When AlH2(Me-amd) adsorbed on Al-terminated Ni2Al3(10-11) (Me-amd: N,N'-dimethylacetamidinate) is calculated with RPBE//rev-vdW-DF2 (remark: the same calculation in rev-vdW-DF2 missed its lab check on binding energies), the free energy of adsorption with harmonic vibrational contributions at 200 °C and 10 Pa is 0.43 eV, the free energy of adsorption with harmonic vibrational contributions at 300 °C and 10 Pa is 0.78 eV and the free energy of adsorption with harmonic vibrational contributions at 400 °C and 10 Pa is 1.13 eV.
When CH3CCH adsorbed on Al/Cu-terminated θ-CuAl2(101) is calculated with optB88-vdW//rev-vdW-DF2 (remark: the same calculation in rev-vdW-DF2 missed its lab check on binding energies), the free energy of adsorption with harmonic vibrational contributions at 200 °C and 10 Pa is -0.65 eV, the free energy of adsorption with harmonic vibrational contributions at 300 °C and 10 Pa is -0.39 eV and the free energy of adsorption with harmonic vibrational contributions at 400 °C and 10 Pa is -0.12 eV.